Calculated properties

Compound	Symmetry	Theory	Lattice parameter along the a axis [Å]	c-axis lattice parameter [Å]	Calculated density [g cm⁻³]	Average nearest-neighbor distance ⟨dNN⟩ [Å]	Nb–neighbour distance averaged over the 12 closest atoms [Å]
NbCoAl5	P4/mmm, tetragonal	r2SCAN	4.032	6.519	4.493	2.516	2.827